DFT results

Task: estimate the hybrid DFT (HSE06) result for a (010) slab of ordered AlP0.4As0.4Sb0.2 [Cm, no. 8] (8.0 Å slab).
Answer: average nearest-neighbour interatomic distance 2.398 Å, geometric slab thickness excluding atomic radii 7.019 Å and minimum nearest-neighbour distance 2.321 Å

Task: estimate the DFT (PBEsol) result for a thin (10-10)-oriented layer of Sb2 Sn1 Ti6 (approximately 12 Å thick, indexed in the ordered unit cell, with Zr on the outermost Ti sites) (remark: doubtful: the cells may be in different spin or electronic states, so their differences needn't come from the stated change).
Answer: electron work function 3.79 eV

Task: estimate the DFT (r2SCAN) result for Ge5Sn2C [Cmm2].
Answer: a 8.001 Å, unit-cell edge length b 7.905 Å, unit cell dimension c 5.671 Å, calculated density 5.673 g cm⁻³, average nearest-neighbour interatomic distance 2.298 Å and average nearest-neighbor distance for tin atoms 2.288 Å

Q: What does r2SCAN+D3(BJ) give for a sheet of Ta2W2MoS10 [Cm] (1 layer)?
A: The cleaving energy is 0.47 J/m^2.

Q: What does hybrid DFT (HSE06) give for WMo8 [I4/mmm]?
A: The calculated energy gap is 0.00 eV.

Task: estimate the GFN1-xTB (tight binding) result for B4 N3 P1 [Imm2, no. 44].
Answer: volume per atom 10.6 Å3/atom

Q: What does BEEF-vdW give for C1 Ge3 Si3 Sn1 [Amm2, no. 38] (remark: doubtful: it includes the strain energy of another functional's geometry)?
A: The ΔE_f is 0.46 eV per atom.

Q: What does DFT (PBEsol) give for a thin (100)-oriented layer of C5 Ta4 W1 (thickness ≈ 14 Å, indexed as {211} in the underlying cubic cell)?
A: The a is 3.125 Å, the unit-cell edge length b is 7.655 Å, the average nearest-neighbour interatomic distance is 2.120 Å and the distance between the outermost atomic planes is 12.30 Å.